According to r²SCAN, Li2YScO4 (I-4m2) has a computed band gap of 4.69 eV.
At the r²SCAN+U+rVV10 level, CuMnCl$_3$ (No. 148) shows a computed band gap of 2.78 eV.